DFT results

Compound & Theory & Remark & Computed dielectric film band gap (E$_{g}$) [eV] \\
\hline
a-Zr$_{0.8}$Al$_{0.2}$O$_{1.38}$N$_{0.35}$/Ge & dielectric-dependent PBE0 & a learned potential made the glass; this method failed its lab check & 4.417 \\
a-Al$_{0.8}$Dy$_{0.2}$O$_{1.5}$/GaN & dielectric-dependent PBE0 & a learned potential made the glass; 4f levels left out & 6.822 \\
a-LaTaO$_{4}$/monolayer MoSe$_{2}$ & dielectric-dependent PBE0 & a learned potential made the glass; this method failed its lab check & 5.797 \\
a-Ta$_{0.8}$Sc$_{0.2}$O$_{2.3}$/4H-SiC & dielectric-dependent PBE0 & a learned potential made the glass & 5.717 \\